Calculated properties

Q: What does HSE06 hybrid DFT give for a neutral Ti antisite on the Si site (7-fold site) in TiCoNi2Si2 [P2_1/m, monoclinic] (24-atom cell)?
A: The density of states within about 0.4 eV of the Fermi energy is 0.398 states/eV per atom.

Q: What does r²SCAN+SOC give for Nb substituting for Ta (site 1 of 2) in Zr2Ta2MoC5 [Cm, monoclinic] (1 in 6)?
A: The density of states within about 0.4 eV of the Fermi energy is 0.290 states/eV per atom.

Q: What does r2SCAN meta-GGA give for Ir3Ni4 [I4/mmm, tetragonal]?
A: The density of states within about 0.4 eV of the Fermi energy is 1.419 states/eV per atom.

Q: What does SOGGA11 give for Si substituting for Ga in Rh7Ga [Fm-3m] (1 in 4)?
A: The density of states within about 0.4 eV of the Fermi energy is 1.092 states/eV per atom.